First-principles data

crystal	symmetry	case	method	result
(100)-oriented CNTi4 surface	C2/m, #12	film thickness 8.9 Å	DFT-PBE	DOS near EF (about ±0.2 eV) 0.867 states/eV per atom
(100)-oriented Ag2CuSn surface	Pmn21, #31	film thickness 4.6 Å	DFT (LDA)	DOS near EF (about ±0.2 eV) 0.502 states/eV per atom
CHfMoN	P3m1, #156	-	DFT-r2SCAN	DOS near EF (about ±0.2 eV) 0.366 states/eV per atom; Fermi velocity averaged over the Fermi surface 3.543 10⁵ m/s
KNi2Se2	I4/mmm	(100) surface, 5.8 Å film	DFT-PBEsol	DOS near EF (about ±0.2 eV) 1.151 states/eV per atom
HfNbC2	P-6m2	(11-20) surface, 4.8 Å film	DFT-r2SCAN	DOS near EF (about ±0.2 eV) 0.668 states/eV per atom
(100)-oriented NbO4Ti surface	Cmmm, #65	film thickness 13.2 Å	DFT-PBE	DOS near EF (about ±0.2 eV) 0.470 states/eV per atom
(010)-oriented HfO4W surface	Cmmm, #65	film thickness 14.0 Å	DFT-PBE	DOS near EF (about ±0.2 eV) 0.737 states/eV per atom
W	Im-3m	-	DFT-r2SCAN	DOS near EF (about ±0.2 eV) 0.389 states/eV per atom; Fermi velocity averaged over the Fermi surface 8.607 10⁵ m/s